Simulation summary

According to r2SCAN, Ge3 Si3 Sn4 (space group Imm2) (-3% biaxial strain in the (001) plane) has an average volume per atom of 25.5 Å³ per atom.
At the r2SCAN level, Pt5 Zn3 (space group Cmmm) (+2% uniaxial strain along [001]) shows an average volume per atom of 14.6 Å³ per atom.
At the HSE06+D3 level, ZrN2O6F2 (space group P-3m1) shows an average volume per atom of 12.1 Å³ per atom.
At the PBEsol level, Al1 Ga1 In2 N4 (space group Amm2) shows an average volume per atom of 13.0 Å³ per atom.